Calculations on Zn5Cu5Hf2 in Pmmm with DFT-r2SCAN yield an unscreened free-carrier plasma energy ħω_p of 4.32 eV, a minimum unscreened plasma energy over polarizations of 3.55 eV, a lowest plasmon energy of 13.08 eV, a plasmonic quality factor −ε1/ε2 at 633 nm of 0.58, a solar absorptance at zero transmittance of 36 % and a T_vis of a 10 nm film of 32 %.

With DFT-r2SCAN, we obtain for YMgB4 in Pbam an unscreened free-carrier plasma energy ħω_p of 4.17 eV, a minimum unscreened plasma energy over polarizations of 2.89 eV, a lowest plasmon energy of 18.32 eV, a solar absorptance at zero transmittance of 54 %, a T_vis of a 10 nm film of 41 % and a hyperbolic spectral bandwidth Δ(ħω) of 0.00 eV.

With DFT-r2SCAN, we obtain for In2NiDy in Cmcm an unscreened free-carrier plasma energy ħω_p of 3.75 eV, a minimum unscreened plasma energy over polarizations of 3.18 eV, a lowest plasmon energy of 12.85 eV, a plasmonic quality factor −ε1/ε2 at 633 nm of 0.02, a solar absorptance at zero transmittance of 44 % and a T_vis of a 10 nm film of 26 %.

With DFT-r2SCAN, we obtain for SnAlPd14 in P4/mmm an unscreened free-carrier plasma energy ħω_p of 4.74 eV, a minimum unscreened plasma energy over polarizations of 4.39 eV, a plasmonic quality factor −ε1/ε2 at 633 nm of 0.64, a solar absorptance at zero transmittance of 31 %, a T_vis of a 10 nm film of 25 % and a hyperbolic spectral bandwidth Δ(ħω) of 0.00 eV.